Simulation summary

[r²SCAN+rVV10 with HSE06 band edges] rhombohedral InF3(01-12) with a TiSi2(111) (Fddd) overlayer (remark: this method failed a lab check: a barrier's change between two metals on one substrate): E_c − E_F at the interface = 0.772 eV, E_F − E_v at the interface = 5.67 eV
[r²SCAN+rVV10 with HSE06 band edges] ferroelectric orthorhombic HfO2(100) on top of ferroelectric orthorhombic ZrO2(100): ΔE_v (HfO2 relative to ZrO2) = -0.102 eV, ΔE_c (HfO2 relative to ZrO2) = 0.438 eV
[r²SCAN+rVV10] trigonal MgBr2(0001)/trigonal La2O3(0001) stack: W_sep = 0.324 J/m², shortest interatomic distance across the interface = 3.45 Å, interfacial dipole energy = -0.478 eV
[r²SCAN+rVV10 with HSE06 band edges] R-3 Zn2SiO4(21-31) on F-43m CdSe(111)A: ΔE_v (Zn2SiO4 relative to CdSe) = -2.00 eV, ΔE_c (Zn2SiO4 relative to CdSe) = 1.46 eV
[r²SCAN] LaSi/Si(110) contact: interface energy = 0.534 J/m²
[r²SCAN+rVV10] rock-salt MgO(100)/antiperovskite Sr3BiN(110) stack: W_sep = 0.436 J/m², shortest interatomic distance across the interface = 2.58 Å, interfacial dipole energy = -0.164 eV
[r²SCAN+rVV10] Tl3Ga5O12 in Pc: shear modulus = 45 GPa, Young's modulus = 120 GPa
[r²SCAN] Hf3P in Cmcm, (130) surface: specific surface energy = 1.9 J/m²
[r²SCAN+rVV10] CdSb-type ZnAs(100)/tetragonal ZrO2(001) stack: W_sep = 0.636 J/m², shortest interatomic distance across the interface = 2.04 Å, interfacial dipole energy = 0.460 eV
[r²SCAN] hexagonal AlHf5Sn3 in P6_3/mcm, No. 193: heat of formation = -0.5 eV atom⁻¹
[r²SCAN+rVV10 with HSE06 band edges] F-43m ZnS(110) on R-3m CaCN2(01-12): ΔE_v (ZnS relative to CaCN2) = 0.799 eV, ΔE_c (ZnS relative to CaCN2) = -0.651 eV
[r²SCAN+rVV10] Pt(001) on KBr(110) (rock salt structure): interfacial separation = 2.59 Å